DFT results

According to DFT (r2SCAN), BaCaF₂ (#166) (-0.8% uniaxial strain along [11-20]) (remark: without LO-TO splitting) has a highest zone-center phonon of 311 cm-1.
According to DFT (r2SCAN), HfSn₂PtS₈ (#12) (+3% biaxial strain in the (100) plane) has a volume of 23.5 Å³/atom.
According to hybrid DFT (HSE06), CsNa₂InCl₆ (#146) has a formation energy of -1.68 eV/atom.
According to DFT-PBEsol, TiZrBi (I4/mmm) has a lowest optical phonon at the zone centre (negative if imaginary) of 58.82 cm⁻¹.
At the r²SCAN+D3(BJ) level, Ga₄Te₃Se (#156) (at 1.5 GPa) (remark: without LO-TO splitting) shows a highest zone-center phonon of 301 cm-1.
According to DFT (r2SCAN), La₃Te₂S (#164) has a formation energy of -2.02 eV/atom.
According to PET-MAD-S 1.6 (machine-learned potential), Y₄Te₃S₄ (#12) (remark: without LO-TO splitting) has a highest zone-center phonon of 318 cm-1.
According to PET-OMat-S+D3(BJ) (machine-learned potential), chromium diphosphide (CrP₂) (#187) has a shear modulus (Hill average) of 75.68 GPa, a Young's modulus (Hill average) of 191.5 GPa, an elastic constant C11 of 157.6 GPa, an elastic constant C12 of 79.33 GPa, an elastic constant C13 of 105.0 GPa and an elastic constant C33 of 492.2 GPa.